DFT results

| compound | space group | functional | ratio of absorption cross-section to particle volume for a small sphere suspended in water at wavelengths of 400 to 700 nm [μm²/μm³] | ratio of absorption cross-section to particle volume for a small sphere suspended in water at wavelengths of 700 to 1350 nm [μm²/μm³] |
|---|---|---|---|---|
| hexagonal C2SbTi3 | P63/mmc, #194 | r²SCAN | 16 | 5.4 |
| LaUBe26 | F432 | r²SCAN | 14 | 7.4 |
| tetragonal Ba2BiGa3Pt4 | P-4m2, #115 | r²SCAN | 26 | 4.8 |
| Cu2AsTeSe2 | Cmc21 | r²SCAN | 14 | 6.2 |
| monoclinic C4Hf2Ti3 | C2/m, #12 | r²SCAN | 13 | 5.4 |
| MgAg4 | Immm | r²SCAN | 29 | 0.84 |
| tetragonal GaRu3Ti4 | P4/mmm, #123 | r²SCAN | 7.7 | 3.1 |
| orthorhombic Mo5Nb6Si | Immm, #71 | r²SCAN | 9.5 | 3.1 |
| cubic AuLuNi4 | F-43m, #216 | r²SCAN | 20 | 3.6 |
| VB3 | Amm2 | r²SCAN | 16 | 4.6 |
| monoclinic GeIn4 | C2/m, #12 | r²SCAN | 5.2 | 1.6 |
| orthorhombic Au3SnSr2 | Pmm2, #25 | r²SCAN | 23 | 10 |
| Zr3Ir2PdZnGa2 | Amm2 | r²SCAN | 12 | 5.4 |
| cubic AgInScZn | F-43m, #216 | r²SCAN | 15 | 4.6 |
| orthorhombic Cu2Pt5Rh | Pbam, #55 | r²SCAN | 12 | 2.1 |
| orthorhombic AgLaPd | Pnma, #62 | r²SCAN | 19 | 7.2 |
| monoclinic Ag6SnZn5 | P2/m, #10 | r²SCAN | 13 | 2.3 |
| orthorhombic Ba3Pd2Zn3 | Cmcm, #63 | r²SCAN | 27 | 6.1 |
| tetragonal Hf2MgPd3 | P4/mmm, #123 | r²SCAN | 30 | 5.5 |
| tetragonal Al5CaIr | P4/mmm, #123 | r²SCAN | 17 | 5.0 |
| monoclinic BaPdSi | P21/c, #14 | r²SCAN | 23 | 6.9 |
| orthorhombic CrSi6Ti2 | C222, #21 | r²SCAN | 8.4 | 4.6 |
| Ca2PdPt3Al4 | P-4m2 | r²SCAN | 29 | 3.9 |
| orthorhombic Al2Au2Mg | Pmmn, #59 | r²SCAN | 17 | 5.0 |
| orthorhombic Au2La5Ni | Pbam, #55 | r²SCAN | 23 | 4.8 |
| hexagonal C2InSSc4 | P-6m2, #187 | r²SCAN | 17 | 6.4 |
| orthorhombic La2Pd2Sn | Immm, #71 | r²SCAN | 17 | 5.0 |
| Y2MgPd5Zn2 | P4/mbm | r²SCAN | 25 | 4.3 |
| YPd2Au6 | C2/m | r²SCAN | 20 | 5.4 |
| Y2Pt8P | Amm2 | r²SCAN | 16 | 3.8 |
| Ta4Ni9Cu3 | Pmm2 | r²SCAN | 9.4 | 3.8 |
| LaNiAsN | P4/nmm | r²SCAN | 11 | 11 |